DFT results

Task: estimate the PBEsol on r2SCAN geometries result for Fe$_{\mathrm{W}}$ in wolfram [Pm-3n, cubic] (most stable of the symmetry-inequivalent sites).
Answer: local magnetic moment on Fe 1.33 Bohr magnetons